BeGeB2N4 (I-42m, No. 121) by DD-RSH-CAM with spin-orbit coupling → computed electronic band gap 5.33 eV
Cu37Ga9Si6 (R3m) by r2SCAN → computed electronic band gap 0.00 eV
InZnGeAs3 (C2221, No. 20) by r²SCAN+rVV10 → computed electronic band gap 0.33 eV
Ga2CaO4 (Fd-3m, No. 227) by HSE06 → computed electronic band gap 4.54 eV
Al2MgO4 (Imma, No. 74) by DD-RSH-CAM → computed electronic band gap 8.73 eV
DySb3Se6 (P21/m, No. 11) by r²SCAN+rVV10 (remark: 4f levels left out) → computed electronic band gap 0.98 eV
Pb6TeO6F6 (R-3) by r2SCAN → computed electronic band gap 3.23 eV
Ag9MgAl7Se16 (P-43n) by HSE06 → computed electronic band gap 1.70 eV
Be4Zn3MgTe8 (P-4, No. 81) by HSE06 → computed electronic band gap 2.81 eV
Na2S3 (C2/c, No. 15) by DD-r²SCANH → computed electronic band gap 3.08 eV
PdAs2 (C2/c, No. 15) by HSEsol → computed electronic band gap 0.83 eV
CdI2-type TiCl2 (P-3m1, No. 164) by HSE06+D3 → computed electronic band gap 2.43 eV
Mo2VLa2TlO12 (C2/c, No. 15) by G0W0 with spin-orbit coupling → computed electronic band gap 4.41 eV
Sn3ZrO8 (P2/m, No. 10) by DD-r²SCANH with spin-orbit coupling → computed electronic band gap 4.45 eV
Ag3InO6 (R-3m) by r2SCAN → computed electronic band gap 0.90 eV
Ga12CdAg2Te20 (R3, No. 146) by HSE06 → computed electronic band gap 1.59 eV
AlFeBi2O6 (P21, No. 4) by r2SCAN → computed electronic band gap 2.02 eV
CuKSb2Te4 (R3m, No. 160) by r²SCANh → computed electronic band gap 0.75 eV
VKTeO6 (Cc, No. 9) by r²SCAN+U → computed electronic band gap 2.28 eV
Zn3Ga3N5 (P2/m) by HSE06 → computed electronic band gap 1.13 eV
LiThSb2 (P4/nmm) by optB86b-vdW → computed electronic band gap 0.00 eV
W3CsBr3Cl4 (R3, No. 146) by an optimally tuned hybrid with spin-orbit coupling → computed electronic band gap 4.50 eV
ZnCuO2 (P-4m2, No. 115) by r²SCAN+U → computed electronic band gap 1.00 eV
Ca3SrO4 (Pm-3m, No. 221) by r2SCAN → computed electronic band gap 3.90 eV